HSE06 on r2SCAN geometries gives a Zn atom (neighbours O at 1.97, 1.99 and 2.02 Å; H at 1.63 Å; nearest metal Zn at 2.77 Å; 1.63 Å from the defect) at interstitial H (charge -1; as H on metal; nearest metals Zn at 1.6 Å, Zn at 1.7 Å, In at 2.3 Å, Ga at 3.3 Å and Zn at 3.5 Å) in low-density non-crystalline InGaZnO4 (mass density 5.53 g/cm³) (remark: such values missed their lab check; a learned potential made the glass; usually not the lowest form at this charge; the sign means little, as η is near 1) a ⁶⁷Zn quadrupolar coupling constant C_Q of -11.7 MHz and an EFG asymmetry parameter η of 0.97.